r²SCAN with HSE06 band edges run on CsRb2CdH5 in I4/mcm, no. 140, Cr replacing Cd, equilibrated with the crystal's decomposition phases finished: ΔEf(q = +2) with the Fermi energy at the VBM = 1.61 eV, ΔEf(q = +1) with the Fermi energy at the VBM = 0.80 eV, ΔEf(q = 0) with the Fermi energy at the VBM = 1.26 eV, ΔEf(q = -1) with the Fermi energy at the VBM = 3.75 eV
r2SCAN meta-GGA run on Co4SnSb12 in Im-3, (100) surface, ending in 2 Sb over 2 Sb and 4 Co finished: work function φ = 4.63 eV